Compound; Case; Method; Remark; Infrared band strength per cell for out-of-plane polarisation [km/mol]
hydroxylated α-cristobalite SiO2(101) (single silanols, 4.9 OH/nm²); "band of the bend of OH bonded to Hf (mixed with the torsion of OH bonded to Si; one mode per cell) at the reacting site after the step Hf-O-H* + TiCl4 → Hf-O-TiCl3* + HCl (earlier: HfCl4 binds at O-H and loses Cl as HCl, then H2O replaces the grafted group's Cl with OH, releasing HCl (three times)), simulation cell of 1.6 nm²"; r²SCAN+rVV10; "not checked against measurements; the product may have lower forms"; 6.1